DFT results

When monoclinic Ti3MoCo2Si2Ge (Pm, #6) is calculated with DFT-PBEsol (remark: doubtful: the cell and its end members may not have kept one structure), the alloy formation enthalpy from the Amm2 parent compounds Ti3MoCo2Si3 and Ti3MoCo2Ge3 is -17.52 meV atom⁻¹.